OH-terminated m-HfO2(-111) (terminal OH: 2.3 nm⁻², bridging OH: 2.3 nm⁻²), surface Hf atom (bonded to 6 O, and to Br of the adsorbate; 1.9 Å below the adsorbate-free surface's top heavy atom) beside the adsorbed product of the step O-HfBr3* + H2O → O-HfBr2(OH)* + HBr (earlier: HfBr4 binds at O-H and loses Br as HBr), coverage 0.76 per nm² / r2SCAN ΔSCF on r2SCAN+rVV10 geometries (remark: its lab check passed, but had no case like this; its calibration, in a metal, may not carry over; the product may have lower forms; less sure for a transition metal in a compound) / hafnium 4f7/2 ionisation energy referred to the adsorbate-free surface's vacuum level after calibration against a single measured line 21.47 eV